DFT results

At the HSE06 level, NiSnO3 in R3c shows a theoretical Eg of 3.03 eV.